First-principles data

crystal, system, functional, hole mass (harmonic mean over directions) [m_e]
gold monochloride, "2D sheet, in-plane εxx = εyy = -0.5%", PBE, 0.570